1. InGaZnO₄ in the amorphous state, O atom (of a hydroxyl; neighbours Zn at 1.93 Å (which has 4 O), In at 2.13 Å (6 O), Zn at 2.17 Å (5 O); H at 0.979 Å; 0.98 Å from the defect) at interstitial H (charge +1; as a hydroxyl; nearest metals Zn at 2.2 Å, Zn at 2.4 Å, In at 2.5 Å, Ga at 2.7 Å and Ga at 2.8 Å): LAK ΔSCF on r²SCAN geometries (remark: a learned potential made the glass; without the cell's charged background, about 0.2 eV higher per unit of positive charge) O 1s chemical shift in binding energy, referenced to the average of all O sites in the defect-free film 1.68 eV
2. 3C-silicon carbide in F-43m, carbon-site tellurium (Te(C)): DFT-HSE06 (remark: a further charge may be stable) most positive stable charge state 2 e, lowest stable charge state 0.00 e
3. amorphous In-Ga-Zn oxide (In:Ga:Zn = 10:1:1), In atom (with a share of the trapped electrons; neighbours O at 2.11, 2.14, 2.26 and 2.27 Å; nearest metal In at 3.11 Å; 1.75 Å from the defect) at an O vacancy holding one H (charge -1; as H on metal; the missing O was bonded to 4 In; nearest metals In at 1.7 Å, In at 1.9 Å, In at 2.2 Å, In at 3.1 Å and In at 3.7 Å): DFT-r2SCAN (remark: not checked against measurements; a learned potential made the glass; it may ionize in a larger cell; metals trap two of the electrons, and in HSE06 such forms are almost never as stable as charge +1; without the cell's charged background, about 0.2 eV higher per unit of positive charge; with the core hole its sign may differ) initial-state ΔBE(In 1s) vs. the In mean in the defect-free film 0.04 eV, initial-state In 1s core-level binding energy shift relative to the same atom in the defect-free structure 0.22 eV
4. bare α-Al2O3(0001), reaction Al(hfac)3* + 3 H* (on O) → Al vacancy holding 3 H + Al(hfac)3(g) at a top Al atom (originally bonded to 3 O), 1.37 nm² cell: ωB97M-V//r²SCAN+rVV10 (remark: not checked against measurements; a state may be metastable; crowded by its periodic images) desorption energy of the etching product 4.83 eV
5. gas-phase reaction [ZrF4]2 → 2 ZrF4: r²SCAN-D4//PBE0-D3(BJ) (remark: not checked against measurements) dissociation enthalpy (T = 298 K) 94.9 kJ mol⁻¹
6. amorphous oxide with a metal composition of In:Ga:Zn = 3:1:1, Ga atom (neighbours O at 1.83, 1.83 and 1.92 Å; nearest metal In at 3.05 Å; 1.63 Å from the defect) with the most spin in its sphere at an O vacancy (charge +1; the missing O was bonded to 2 In, 1 Ga and 1 Zn; nearest metals Ga at 1.6 Å, In at 2.2 Å, In at 2.3 Å, Zn at 2.6 Å and Ga at 3.2 Å): HSE06 on r²SCAN geometries (remark: not checked against measurements; a learned potential made the glass; the structure isn't a minimum in HSE06; it may ionize in a larger cell; this method's Ga and In couplings were 30 to 70% too small in two measured radicals; the isotropic part lacks core polarization; this form is never the stable one in HSE06) isotropic average Tr(A)/3 of the ⁶⁹Ga hyperfine tensor 2222 MHz, smallest-magnitude principal value of the ⁶⁹Ga hyperfine tensor 2155 MHz, ⁶⁹Ga hyperfine coupling A_yy (intermediate-magnitude principal value) 2158 MHz, principal value of A(⁶⁹Ga) with the largest magnitude 2351 MHz
7. amorphous MoO3 with 4.1 OH per nm² (a model of molybdenum's native oxide), reaction O-H* + MoCl5 → O-MoCl4* + HCl at a full inhibitor layer of ethanol (bound by EtOH + OH* → C2H5O* + H2O; 3.4 per nm²), less one molecule per cell,, 1.46 nm² cell: HSE06-D3(BJ)//r²SCAN+rVV10 (remark: not checked against measurements; one patch of a glass that a learned potential made) reaction energy from the separated reactants to the adsorbed products -1.01 eV
8. first TS of the aqueous Ga(OH)₂(H₂O)-NH₂ + HCl reaction (Ga-N bond breaking, cluster model of GaN), 3 further explicit waters, etchant at 1 mol/L, its parts already together, a path on which the metal first binds the new group; at this point: Ga-Cl forms: B3LYP-D4/C-PCM Ga(central)–N(leaving) bond length 2.020 Å, imaginary frequency (absolute value) 72 cm-1, Ga-Cl distance (forming bond) 2.982 Å, ∠(incoming group···central atom–leaving group) 176 degrees